First-principles data

Boltzmann equation in r2SCAN+rVV10, with Se's mass set to 127.6 run on Mg4Te3Se [P-4m2], temperature: 300, mass of: Se, mass: 127.6 finished: off-diagonal share of the phonon thermal conductivity at room temperature from r2SCAN Boltzmann transport with one atomic species assigned a different mass = 1.00 %, r2SCAN BTE 4ph share of heat-carrying phonon scattering at room temperature with mass substitution on one element = 16.0 %, phonon mean free path at 50% cumulative lattice thermal conductivity at room temperature (BTE, r2SCAN, one element's mass changed) = 96.9 nm, a-axis lattice thermal conductivity κ_lat at room temperature with mass substitution on one element (r2SCAN, phonon BTE) = 12.35 W/mK, phonon thermal conductivity along the b axis at room temperature from r²SCAN Boltzmann transport calculations with the mass of one atomic species modified = 12.35 W/mK, c-axis lattice thermal conductivity at room temperature from the Boltzmann transport equation in r2SCAN with the atomic mass of one element altered = 10.41 W/mK
Boltzmann equation in r2SCAN, with Cd's mass set to 28 run on rhombohedral Sr6CdZr(BO3)6 [R-3], temperature: 300, mass of: Cd, mass: 28.0 finished: off-diagonal share of the phonon thermal conductivity at room temperature from r2SCAN Boltzmann transport with one atomic species assigned a different mass = 34.22 %, r2SCAN BTE 4ph share of heat-carrying phonon scattering at room temperature with mass substitution on one element = 12.6 %, phonon mean free path at 50% cumulative lattice thermal conductivity at room temperature (BTE, r2SCAN, one element's mass changed) = 11.0 nm, a-axis lattice thermal conductivity κ_lat at room temperature with mass substitution on one element (r2SCAN, phonon BTE) = 1.29 W/mK, phonon thermal conductivity along the b axis at room temperature from r²SCAN Boltzmann transport calculations with the mass of one atomic species modified = 1.29 W/mK, c-axis lattice thermal conductivity at room temperature from the Boltzmann transport equation in r2SCAN with the atomic mass of one element altered = 1.69 W/mK
Boltzmann equation in r2SCAN+rVV10, with Si's mass set to 118.7 run on tetragonal Ag2ZnSiTe4 [I-4], temperature: 300, mass of: Si, mass: 118.7 finished: off-diagonal share of the phonon thermal conductivity at room temperature from r2SCAN Boltzmann transport with one atomic species assigned a different mass = 8.00 %, r2SCAN BTE 4ph share of heat-carrying phonon scattering at room temperature with mass substitution on one element = 25.0 %, phonon mean free path at 50% cumulative lattice thermal conductivity at room temperature (BTE, r2SCAN, one element's mass changed) = 37.0 nm, a-axis lattice thermal conductivity κ_lat at room temperature with mass substitution on one element (r2SCAN, phonon BTE) = 1.18 W/mK, phonon thermal conductivity along the b axis at room temperature from r²SCAN Boltzmann transport calculations with the mass of one atomic species modified = 1.18 W/mK, c-axis lattice thermal conductivity at room temperature from the Boltzmann transport equation in r2SCAN with the atomic mass of one element altered = 1.11 W/mK
Boltzmann equation in r2SCAN, with Sb's mass set to 31 run on tetragonal Sr2Ca2Sb2O [I4/mmm], temperature: 300, mass of: Sb, mass: 31.0 finished: off-diagonal share of the phonon thermal conductivity at room temperature from r2SCAN Boltzmann transport with one atomic species assigned a different mass = 4.25 %, r2SCAN BTE 4ph share of heat-carrying phonon scattering at room temperature with mass substitution on one element = 13.3 %, phonon mean free path at 50% cumulative lattice thermal conductivity at room temperature (BTE, r2SCAN, one element's mass changed) = 62.4 nm, a-axis lattice thermal conductivity κ_lat at room temperature with mass substitution on one element (r2SCAN, phonon BTE) = 4.29 W/mK, phonon thermal conductivity along the b axis at room temperature from r²SCAN Boltzmann transport calculations with the mass of one atomic species modified = 4.29 W/mK, c-axis lattice thermal conductivity at room temperature from the Boltzmann transport equation in r2SCAN with the atomic mass of one element altered = 2.47 W/mK